DFT results

WC run on WMo₃N₄ (P6₃mc) (remark: doubtful: it includes the strain energy of another functional's geometry) finished: enthalpy of formation = -0.79 eV atom⁻¹
DFT-LDA run on antimony tritelluride (R3̄m) finished: enthalpy of formation = -0.12 eV atom⁻¹; vs observed: formation enthalpy -56.5 kJ/mol (rhombohedral, 298 K)
SCAN run on Ti₂PdZn (P4/mmm) (remark: doubtful: it includes the strain energy of another functional's geometry) finished: enthalpy of formation = -0.42 eV atom⁻¹
DFT (PBE) run on WTiO4 (Cmmm) finished: enthalpy of formation = -2.39 eV atom⁻¹
r2SCAN meta-GGA run on KAg2BN2 (I4/mmm) finished: enthalpy of formation = -0.02 eV atom⁻¹
rev-vdW-DF2 run on TaWS₂Te₂ (Cm) finished: enthalpy of formation = -0.59 eV atom⁻¹
rev-vdW-DF2 run on W3SnS6Se2 (Pm) (remark: doubtful: it includes the strain energy of another functional's geometry) finished: enthalpy of formation = -0.56 eV atom⁻¹
DFT (PBE) run on NbOs₂Al (Fm3̄m) finished: enthalpy of formation = -0.42 eV atom⁻¹
SevenNet-0 (machine-learned potential) run on 1T-titanium ditelluride (remark: doubtful: it includes the strain energy of another functional's geometry) finished: enthalpy of formation = -0.72 eV atom⁻¹; vs observed: formation enthalpy -50.9 kcal/mol
DFT (PBEsol) run on Mg₃Hg₃S₄Se₂ (Cm) finished: enthalpy of formation = -0.70 eV atom⁻¹
DFT (PBE) run on Cu₅Pt₃ (P6̄m2) finished: enthalpy of formation = 0.06 eV atom⁻¹
DFT (PBE) run on SrAl₂ZrO₆ (R32) (remark: doubtful: it includes the strain energy of another functional's geometry) finished: enthalpy of formation = -3.06 eV atom⁻¹
DFT (PBE) run on Li₂Ag₂Sn₂Sb₃As (Fmm2) finished: enthalpy of formation = -0.16 eV atom⁻¹
PET-OMat-S (machine-learned potential) run on Fe₄As (P4̄3m) finished: enthalpy of formation = 0.71 eV atom⁻¹
rev-vdW-DF2 run on HfSSe (P3m1) finished: enthalpy of formation = -1.60 eV atom⁻¹
DFT (PBEsol) run on SrLaInO₄ (I4mm) finished: enthalpy of formation = -2.62 eV atom⁻¹
DFT (PBEsol) run on SnZnO₂ (P3m1) finished: enthalpy of formation = -1.19 eV atom⁻¹
r2SCAN meta-GGA run on diphosphorus trioxide, 2D sheet (remark: doubtful: it includes the strain energy of another functional's geometry) finished: enthalpy of formation = -1.67 eV atom⁻¹
RPBE run on orthorhombic sodium fluoborate (remark: doubtful: it includes the strain energy of another functional's geometry) finished: enthalpy of formation = -2.87 eV atom⁻¹; vs observed: formation enthalpy -1844.7 kJ/mol (298 K)
optB88-vdW run on AlBiO₃ (R3̄) (remark: doubtful: it includes the strain energy of another functional's geometry) finished: enthalpy of formation = -2.31 eV atom⁻¹
DFT (PBE) run on PbSi₂Ge₃ (C222) finished: enthalpy of formation = 0.17 eV atom⁻¹
SevenNet-0 (machine-learned potential) run on Hf2ZrTiN4 (R3m) finished: enthalpy of formation = -1.76 eV atom⁻¹
DFT (PBE) run on NdCoAuSi₃ (P6̄m2) (remark: not the ground state) finished: enthalpy of formation = -0.35 eV atom⁻¹
r2SCAN+rVV10 run on Ta₂VCN₂ (Amm2) (remark: doubtful: it includes the strain energy of another functional's geometry) finished: enthalpy of formation = -1.03 eV atom⁻¹
DFT (PBEsol) run on CdZnSe₂ (P3m1) finished: enthalpy of formation = -0.59 eV atom⁻¹
MACE-MPA-0 (machine-learned potential) run on ilmenite-type lithium tantalate finished: enthalpy of formation = -2.84 eV atom⁻¹; vs observed: LiTaO3 (hexagonal, R3c): formation enthalpy -1419.2 kJ/mol (298 K)
DFT (PBEsol) run on CuSbF₄ (Cmmm) finished: enthalpy of formation = -1.66 eV atom⁻¹
r2SCAN meta-GGA run on MoTiCN (Pm) finished: enthalpy of formation = -0.90 eV atom⁻¹
DFT (PBEsol) run on TiVC₂ (Fd3̄m) (remark: doubtful: it includes the strain energy of another functional's geometry) finished: enthalpy of formation = -0.72 eV atom⁻¹
PET-OMAD-S (machine-learned potential) run on MoAg (Cmmm) finished: enthalpy of formation = 0.47 eV atom⁻¹
PET-MAD-S 1.6 (machine-learned potential) run on TaNb₆N₇ (R3̄m) finished: enthalpy of formation = -1.12 eV atom⁻¹
SevenNet-l3i5+D3(BJ) (machine-learned potential) run on zinc indium telluride (I4̄) finished: enthalpy of formation = -0.33 eV atom⁻¹